We ran DD-RSH-CAM on the Cr interstitial (Cr_{i}) in HfZrO4 (hafnium zirconate) (P-1, no. 2) (ordered alloy) (remark: a lower state may be missing; less sure for a partly filled d or f shell; this method missed its lab check) and found that its (1+/0) donor level above the valence band is 5.60 eV, its (1+/0) donor level below the conduction band is 0.93 eV, its (0/1-) acceptor level above the valence band is 6.09 eV and its (0/1-) acceptor level below the conduction band is 0.44 eV.